DFT results

compound  system  theory  Zn-F bond distance (bond that forms during the reaction) [angstrom]  Mayer bond order of the Zn–F bond formed in the reaction
pre-reactive complex for gas-phase ligand exchange between Nb(C2H5)F4 and Zn(C2H5)2 to form Nb(C2H5)2F3 and Zn(C2H5)F  singlet  ωB97X-D3(BJ)  2.54  0.05
product complex for the gas-phase ligand-exchange reaction RuOF4 + Zn(C2H5)2 → RuO(C2H5)F3 + Zn(C2H5)F  singlet  ωB97X-D3(BJ)  2.02  0.28
pre-reactive complex for gas-phase ligand exchange between MoOF4 and Zn(C2H5)2 to form MoO(C2H5)F3 and Zn(C2H5)F  singlet  ωB97X-D3(BJ)  2.55  0.04